Simulation summary

- CdHg2S2Se (R3m): PET-OMAD-S (machine-learned potential) formation enthalpy -0.32 eV atom⁻¹